Simulation summary

r2SCAN+rVV10 gives an α-In2Se3-type monolayer of Ga2S3 at the transition state of uniform polarization reversal (the polar form is taken with its fourfold metal below and sixfold above, doped by two symmetric gates, carriers at 300 K, atoms held fixed) (remark: not checked against measurements) an electronic free energy relative to its polar form with 10×10¹³ holes per cm² of 23.28 meV per 5-atom cell, an electronic free energy relative to its polar form with 3×10¹³ holes per cm² of 68.51 meV per 5-atom cell, an electronic free energy relative to its polar form with 1×10¹³ holes per cm² of 84.20 meV per 5-atom cell, an electronic free energy relative to its polar form with no carriers of 92.48 meV per 5-atom cell, an electronic free energy relative to its polar form with 1×10¹³ electrons per cm² of 95.51 meV per 5-atom cell and an electronic free energy relative to its polar form with 3×10¹³ electrons per cm² of 101.71 meV per 5-atom cell.
GGA-PBEsol predicts that an α-In2Se3-type monolayer of In2S3 at the transition state of uniform polarization reversal (the polar form is taken with its fourfold metal below and sixfold above, doped by two symmetric gates, carriers at 300 K, atoms held fixed) (remark: not checked against measurements) has an electronic free energy relative to its polar form with 10×10¹³ holes per cm² of 49.90 meV per 5-atom cell, an electronic free energy relative to its polar form with 3×10¹³ holes per cm² of 35.51 meV per 5-atom cell, an electronic free energy relative to its polar form with 1×10¹³ holes per cm² of 31.60 meV per 5-atom cell, an electronic free energy relative to its polar form with no carriers of 29.75 meV per 5-atom cell, an electronic free energy relative to its polar form with 1×10¹³ electrons per cm² of 31.37 meV per 5-atom cell and an electronic free energy relative to its polar form with 3×10¹³ electrons per cm² of 34.54 meV per 5-atom cell.
DFT-LDA predicts that an α-In2Se3-type monolayer of Ga2Se3 at the transition state of uniform polarization reversal (the polar form is taken with its fourfold metal below and sixfold above, doped by two symmetric gates, carriers at 300 K, atoms held fixed) (remark: not checked against measurements) has an electronic free energy relative to its polar form with 10×10¹³ holes per cm² of 26.70 meV per 5-atom cell, an electronic free energy relative to its polar form with 3×10¹³ holes per cm² of 69.90 meV per 5-atom cell, an electronic free energy relative to its polar form with 1×10¹³ holes per cm² of 85.50 meV per 5-atom cell, an electronic free energy relative to its polar form with no carriers of 93.81 meV per 5-atom cell, an electronic free energy relative to its polar form with 1×10¹³ electrons per cm² of 97.38 meV per 5-atom cell and an electronic free energy relative to its polar form with 3×10¹³ electrons per cm² of 104.36 meV per 5-atom cell.